Simulation summary

## fluorinated monoclinic HfO2(-111), with 18.3 F per nm², O atom (bonded to H and O, and to Hf of the surface; donating an H bond to F) of intact adsorbed H2O2, coverage 0.76 per nm²
PBEsol ΔSCF on r2SCAN+rVV10 geometries results
remark: not checked against measurements; the surface is metastable, as it has a lower form; a bond of the surface opens; less sure, as electrons probably drifted into a level that the hole pulls down
O 1s BE shift (ref. O bound to H and O in H2O2 gas): 0.49 eV

## gas-phase silylation Ir(cod)Cp + SiH4 → Ir(SiH3)(cod) + CpH, cod: 1,5-cyclooctadiene
PW6B95-D3(BJ)//ωB97X-D3(BJ) results
remark: not checked against measurements
enthalpy of reaction at 298 K: 196.5 kJ mol⁻¹

## amorphous Ga-Zn oxide (Ga:Zn = 1:2), O atom (bonded to 2 Ga and 1 Zn; 2.89 Å from the defect) at interstitial H (charge +1; as a hydroxyl; nearest metals Zn at 2.5 Å, Zn at 2.5 Å, Zn at 2.5 Å, Zn at 2.8 Å and Zn at 2.8 Å)
r2SCAN results
remark: not checked against measurements; a learned potential made the glass; without the cell's charged background, about 0.2 eV higher per unit of positive charge; with the core hole its sign may differ
initial-state oxygen 1s core-electron binding energy minus its mean value in the film without defects: 0.84 eV
O 1s BE shift (initial state only, same atom, defective minus pristine): 0.13 eV

## low-density a-InGaZnO4 (ρ = 5.24 g/cm³), O atom (neighbours Zn at 1.89 Å (which has 3 O), In at 2.11 Å (5 O), In at 2.17 Å (5 O); 2.7 Å from the defect) at an O vacancy (charge 0; the missing O was bonded to 2 Ga and 1 Zn; nearest metals Ga at 1.4 Å, Ga at 1.6 Å, Zn at 2.2 Å, Ga at 3.3 Å and In at 3.3 Å), broadened by 1 eV, energy scale aligned to the experimental peak of ZnO
r2SCAN with a full core hole results
remark: not checked against measurements; a learned potential made the glass
X-ray absorption cross-section σ at O K-edge peak 1 of 2: 1.19 Mb
oxygen K-edge photoabsorption cross section at peak 2 of 2: 0.63 Mb

## InP, N at an interstitial site (N_i)
DD-RSH-CAM results
remark: a lower state may be missing; this method missed its lab check
(+1/0) CTL above the VBM: 0.52 eV

## adsorbate-free Cu(100), C atom (bonded to 3 H and N; one of 6 alike) of intact adsorbed HfCp(NMe2)3, θ = 0.99 nm⁻²
PBEsol ΔSCF on r2SCAN+rVV10 geometries results
remark: its lab check passed, but had no case like this
C 1s binding energy (referenced to the Fermi level, calibrated to one measured line): 285.65 eV

## amorphous In-Ga-Zn oxide (In:Ga:Zn = 1:4:1), Ga atom (bonded to 4 O; to 5 O without the defect; 2.39 Å from the defect) at an O vacancy holding two H (charge +2; as one H on metal and a hydroxyl; the missing O was bonded to 3 Ga and 1 Zn; nearest metals Ga at 1.8 Å, Ga at 2.0 Å, Ga at 2.4 Å, Zn at 2.7 Å and Ga at 3.5 Å)
r2SCAN results
remark: such values missed their lab check; a learned potential made the glass
C_Q(⁷¹Ga): 11.0 MHz
EFG tensor asymmetry: 0.24

## conversion 2 CdI2 (solid) → Cd2I4 (gas), 10-formula-unit primitive cell of the layered P3m1 crystal
rev-vdW-DF2 results
remark: this method missed its lab check on differences between like compounds; this functional's sublimation energies depend on the pseudopotentials
ΔE_sub (static, no vibrations): 201.7 kJ mol⁻¹
ΔH_sub(298 K) estimated as ΔE_static − 2RT: 196.7 kJ mol⁻¹

## TiF4 on CH3-covered, Al-terminated Al3Ti(110) (CH3 coverage 7.1 nm⁻²), in-plane cell area 1.4 nm²
r2SCAN+rVV10//rev-vdW-DF2 results
remark: the layer has a lower arrangement that the search missed; the search may have missed a lower arrangement of the layer; the layer is metastable; a rough estimate, and no saddle
energy barrier for the molecule to penetrate the adlayer, relative to the gas phase: 0.15 eV

## C_O + H near the interface of amorphous Al2O3 on amorphous InGa3Zn2O8, z = 1.8 Å into amorphous InGa3Zn2O8, with z = 0 at interface 1
HSE06 results
remark: one site in one model; a metastable level; the glass itself may hold the carrier; includes a wider rearrangement of the stack; its depth differs with its charge; this method missed its lab check
ε(+2/+1) − E_VBM, a-InGa3Zn2O8: 1.90 eV

## one adsorbed cobalt atom at a step with a triangular microfacet (B type) on the (0001) surface of ruthenium
RPBE results
remark: the same calculation in r2SCAN+rVV10 missed its lab check on metal adatoms
adatom adsorption energy at the lower step edge, referenced to the isolated atom (negative if bound): -3.942 eV

## A-La2O3, H at an interstitial site next to a Hf substitutional on La (H_i–Hf_La), q = +2, point group C1
r2SCAN results
d(H–O) at the defect: 0.988 Å
d(H···O) from the defect H to the closest acceptor it faces: 1.676 Å
total magnetic moment (spin contribution): 0 μ_B